Simulation summary

formula; space group; method; splitting of the top two valence bands [eV]
Rb2Cd2Te2S; C2/m; r²SCAN+rVV10; 0.05
Ba2SrCa3Te6; C2/m; r²SCAN+rVV10; 0.00
Ac4TiO4Se4; C2/m; r2SCAN; 0.11
CsKGeTeS2; C2/m; r²SCAN+rVV10; 0.19
AgAsOS; P21; r2SCAN; 0.01
Li2ZrSn3S6; C2/m; r2SCAN; 0.98
Ba5As2O2; Ima2; r²SCAN+rVV10; 0.01
NaTlMgF6; P42nm; r2SCAN; 0.00
RbLiThTe3; Cmcm; r²SCAN+rVV10; 0.00
In2RuI8; C2/m; r²SCAN+rVV10; 0.04
YS2; Pnma; r2SCAN; 0.00
RbNbBr3Cl3; R3m; r²SCAN+rVV10; 0.00
PrTbH2Br4; P-6m2; r²SCAN+rVV10; 0.34
CsLiYBr5; C2/c; r²SCAN+rVV10; 0.00
Ca2UO5 (dicalcium uranate); P21/c; r2SCAN; 0.00
K2MgTe2; Ibam; r²SCAN+rVV10; 0.12
Mg2Sn2As3P; C2; r²SCAN+rVV10; 0.04
Rb6SeBr2Cl2; C2/m; r²SCAN+rVV10; 0.00
LiAg2AsBr6; R3; r²SCAN+rVV10; 0.15
RbPmSe2; R-3m; r²SCAN+rVV10; 0.00
HoCrO4F; C2/m; r2SCAN; 0.16
Sr3CeTh2P6; C2/m; r²SCAN+rVV10; 0.00
Sr2Ca2SbAsO; I4mm; r²SCAN+rVV10; 0.00
K2TlAsBr6; R3; r²SCAN+rVV10; 1.40
C3H3O3N2Br; P21/m; r²SCAN+rVV10; 0.38
Sr2Cu2SeSF2; P4mm; r2SCAN; 0.00
Cs2AsBr5; I4mm; r²SCAN+rVV10; 0.63
Na3Nd3ZrSe8; R-3m; r²SCAN+rVV10; 0.00
BaTa2O6; P4/mmm; r2SCAN; 0.00
Cs2SrCdSb2; Pmc21; r²SCAN+rVV10; 0.02
InPO4; Pnma; r2SCAN; 0.00
(C4H6O6)(C4H4N2); P1; r²SCAN+rVV10; 0.36